DFT results

Q: What does r²SCAN+rVV10 give for chromium aluminum carbide (0001) grown on indium sulfide (001)?
A: The shortest distance across is 2.24 Å and the interface dipole is -0.399 eV.

Q: What does r²SCAN+rVV10 give for calcium(110) grown on ScAl$_3$N$_4$(010) [wurtzite (11-20)]?
A: The shortest distance across is 2.19 Å and the interface dipole is -0.133 eV.

Task: estimate the r²SCAN+rVV10 result for iron(100) grown on chrome carbide (001).
Answer: shortest distance across 2.12 Å

Task: estimate the r²SCAN+rVV10 result for thorium monotelluride (100) grown on Ca$_3$Ti$_2$O$_7$(100).
Answer: shortest distance across 2.17 Å and interface dipole 2.50 eV